Calculated properties

formula  system  functional  remark  quadrupole coupling C_Q of ¹¹⁵In [MHz]
amorphous InGaZnO₄  In atom (bonded to 5 O; to 6 O without the defect; 2.33 Å from the defect) at an O vacancy holding one H (charge +1; as H on metal; the missing O was bonded to 1 In, 1 Ga and 2 Zn; nearest metals Ga at 1.9 Å, In at 2.3 Å, Zn at 2.6 Å, Zn at 3.1 Å and In at 3.6 Å)  HSE06 on r²SCAN geometries  such values missed their lab check, which had only other elements; a learned potential made the glass; includes a lasting rearrangement of the glass  -273